DFT results

compound  space group  method  remark  E_form [eV atom⁻¹]
TaNbNi10  P-1  DFT (r2SCAN)  -  -0.18
AgAu3C4N4S4  P1  DFT (r2SCAN)  doubtful  0.21